Computed values

## underdense amorphous InGaZnO<sub>4</sub> of density 5.24 g/cm³, O atom (neighbours Zn at 1.90 Å (which has 4 O), In at 2.08 Å (4 O), Zn at 2.16 Å (4 O), In at 2.23 Å (5 O); 3.98 Å from the defect) at an O vacancy (charge +2; the missing O was bonded to 3 In and 1 Zn; nearest metals In at 2.4 Å, In at 2.6 Å, Zn at 2.8 Å, In at 3.2 Å and Zn at 3.3 Å), 1 eV broadening, energy scale calibrated to ZnO's measured peak
r2SCAN with half a core hole results
remark: such values missed their lab check; a learned potential made the glass; includes a lasting rearrangement of the glass
O K-edge absorption threshold (taken at a cross-section of 0.25 Mb): 531.29 eV
intensity-weighted mean energy of the O K-edge absorption (528–548 eV): 538.44 eV
energy position of peak 1 of 4 in the O K-edge X-ray absorption near-edge structure: 533.8 eV
absorption peak position E<sub>peak</sub> at the O K edge (peak 2 of 4): 536.8 eV
energy position of peak 3 of 4 in the O K-edge absorption spectrum: 539.0 eV
energy position of peak 4 of 4 in the O K-edge X-ray absorption near-edge structure: 547.3 eV

## amorphous indium gallium zinc oxide with an atomic ratio of In:Ga:Zn = 1:1:2, O atom (neighbours Zn at 1.90 Å (which has 3 O), Zn at 1.98 Å (4 O), Zn at 2.00 Å (4 O), In at 2.24 Å (6 O); 2.55 Å from the defect) at an O vacancy (charge +2; the missing O was bonded to 2 In and 2 Zn; nearest metals Zn at 2.1 Å, In at 2.1 Å, In at 2.5 Å, Zn at 2.7 Å and Zn at 3.3 Å), 1 eV broadening, energy scale calibrated to ZnO's measured peak
r2SCAN with a full core hole results
remark: such values missed their lab check; a learned potential made the glass
O K-edge absorption threshold (taken at a cross-section of 0.25 Mb): 531.71 eV
intensity-weighted mean energy of the O K-edge absorption (528–548 eV): 538.72 eV
energy position of peak 1 of 3 in the O K-edge X-ray absorption near-edge structure: 535.1 eV
absorption peak position E<sub>peak</sub> at the O K edge (peak 2 of 3): 538.1 eV
energy position of peak 3 of 3 in the O K-edge absorption spectrum: 545.5 eV

## amorphous indium gallium zinc oxide with an atomic ratio of In:Ga:Zn = 5:1:6, O atom (neighbours Zn at 2.00 Å (which has 3 O), In at 2.09 Å (5 O), Zn at 2.17 Å (5 O), Zn at 2.19 Å (4 O); 2.9 Å from the defect) at an O vacancy (charge 0; the missing O was bonded to 2 In and 2 Zn; nearest metals In at 1.6 Å, Zn at 1.8 Å, Zn at 2.1 Å, In at 2.3 Å and Ga at 3.7 Å), 1 eV broadening, energy scale calibrated to ZnO's measured peak
r2SCAN with half a core hole results
remark: such values missed their lab check; a learned potential made the glass
O K-edge absorption threshold (taken at a cross-section of 0.25 Mb): 530.58 eV
intensity-weighted mean energy of the O K-edge absorption (528–548 eV): 538.22 eV
energy position of peak 1 of 4 in the O K-edge X-ray absorption near-edge structure: 532.0 eV
absorption peak position E<sub>peak</sub> at the O K edge (peak 2 of 4): 536.3 eV
energy position of peak 3 of 4 in the O K-edge absorption spectrum: 539.1 eV
energy position of peak 4 of 4 in the O K-edge X-ray absorption near-edge structure: 546.0 eV

## amorphous In<sub>2</sub>O<sub>3</sub>, O atom (neighbours In at 2.10 Å (which has 5 O), In at 2.21 Å (6 O), In at 2.21 Å (6 O); 2.48 Å from the defect) at an O vacancy (charge +2; the missing O was bonded to 3 In; nearest metals In at 2.5 Å, In at 2.7 Å, In at 2.8 Å, In at 2.9 Å and In at 3.6 Å), 1 eV broadening, energy scale calibrated to ZnO's measured peak
r2SCAN with half a core hole results
remark: such values missed their lab check; a learned potential made the glass
O K-edge absorption threshold (taken at a cross-section of 0.25 Mb): 530.34 eV
intensity-weighted mean energy of the O K-edge absorption (528–548 eV): 538.08 eV
energy position of peak 1 of 3 in the O K-edge X-ray absorption near-edge structure: 533.2 eV
absorption peak position E<sub>peak</sub> at the O K edge (peak 2 of 3): 538.5 eV
energy position of peak 3 of 3 in the O K-edge absorption spectrum: 541.4 eV

## amorphous indium gallium zinc oxide with an atomic ratio of In:Ga:Zn = 1:3:6, O atom (neighbours Ga at 1.84 Å (which has 4 O), Zn at 2.11 Å (4 O), Zn at 2.17 Å (4 O), In at 2.19 Å (5 O)), defect-free, quenched sample 1, 1 eV broadening, energy scale calibrated to ZnO's measured peak
r2SCAN with half a core hole results
remark: such values missed their lab check; a learned potential made the glass
O K-edge absorption threshold (taken at a cross-section of 0.25 Mb): 532.02 eV
intensity-weighted mean energy of the O K-edge absorption (528–548 eV): 538.75 eV
energy position of peak 1 of 2 in the O K-edge X-ray absorption near-edge structure: 534.4 eV
absorption peak position E<sub>peak</sub> at the O K edge (peak 2 of 2): 538.2 eV

## amorphous In-Ga oxide (In:Ga = 1:1), O atom (neighbours Ga at 1.82 Å (which has 4 O), In at 2.04 Å (4 O), In at 2.16 Å (5 O)), defect-free, quenched sample 2, rearranged to a lower form, 1 eV broadening, energy scale calibrated to ZnO's measured peak
LAK with a full core hole on r2SCAN geometries results
remark: such values missed their lab check; a learned potential made the glass
O K-edge absorption threshold (taken at a cross-section of 0.25 Mb): 532.16 eV
intensity-weighted mean energy of the O K-edge absorption (528–548 eV): 538.30 eV
energy position of peak 1 of 3 in the O K-edge X-ray absorption near-edge structure: 534.6 eV
absorption peak position E<sub>peak</sub> at the O K edge (peak 2 of 3): 537.5 eV
energy position of peak 3 of 3 in the O K-edge absorption spectrum: 543.0 eV

## amorphous indium gallium zinc oxide with an atomic ratio of In:Ga:Zn = 4:2:3, O atom (neighbours In at 2.11 Å (which has 5 O), In at 2.14 Å (6 O), In at 2.18 Å (5 O); 2.56 Å from the defect) at an O vacancy (charge +2; the missing O was bonded to 1 In, 2 Ga and 1 Zn; nearest metals In at 2.2 Å, Ga at 2.2 Å, Ga at 2.4 Å, Zn at 3.1 Å and Ga at 3.2 Å), 1 eV broadening, energy scale calibrated to ZnO's measured peak
r2SCAN with half a core hole results
remark: such values missed their lab check; a learned potential made the glass; the structure isn't a minimum in HSE06
O K-edge absorption threshold (taken at a cross-section of 0.25 Mb): 531.21 eV
intensity-weighted mean energy of the O K-edge absorption (528–548 eV): 537.99 eV
energy position of peak 1 of 2 in the O K-edge X-ray absorption near-edge structure: 533.1 eV
absorption peak position E<sub>peak</sub> at the O K edge (peak 2 of 2): 538.0 eV

## amorphous In-Ga-Zn oxide (In:Ga:Zn = 1:2:1), O atom (of a hydroxyl; neighbours Ga at 2.03 Å (which has 5 O), Ga at 2.05 Å (5 O), Zn at 2.22 Å (5 O); H at 0.981 Å; 0.98 Å from the defect) at interstitial H (charge +1; as a hydroxyl; nearest metals Ga at 2.4 Å, Ga at 2.4 Å, Zn at 2.4 Å, Ga at 2.7 Å and Zn at 2.9 Å), 1 eV broadening, energy scale calibrated to ZnO's measured peak
r2SCAN with a full core hole results
remark: such values missed their lab check; a learned potential made the glass
O K-edge absorption threshold (taken at a cross-section of 0.25 Mb): 533.67 eV
intensity-weighted mean energy of the O K-edge absorption (528–548 eV): 539.63 eV
energy position of peak 1 of 3 in the O K-edge X-ray absorption near-edge structure: 536.7 eV
absorption peak position E<sub>peak</sub> at the O K edge (peak 2 of 3): 539.1 eV
energy position of peak 3 of 3 in the O K-edge absorption spectrum: 541.4 eV